DFT results

DFT-PBEsol predicts that BaLa2Co (R3m, No. 160) has an atomic volume of 34.6 Å³ per atom. DFT-PBEsol gives a neutral Rh-on-Ir antisite in TaMnIrRh (I-4m2) (32-atom cell) a density of electronic states g(E) within roughly 0.4 eV on either side of the Fermi level of 0.850 states/eV per atom, a net spin magnetic moment per cell of 0.000 Bohr magnetons and a maximum atom-resolved spin moment of 2.747 Bohr magnetons. HSE06+D3(BJ) predicts that a sheet of NbSeTe (R3m, No. 160) (3L) (remark: doubtful) has a work function of 5.50 eV. DFT-PBEsol gives Ta8VCr3Fe4 (P4/mmm, No. 123) a density of electronic states g(E) within roughly 0.4 eV on either side of the Fermi level of 0.757 states/eV per atom, an electron spin polarization in an energy window around EF of 7.23 %, a maximum atom-resolved spin moment of 0.487 Bohr magnetons and a ΔE_mix vs. Pm-3m Ta2CrFe and Pm-3m Ta2VFe of 6.003 meV/atom.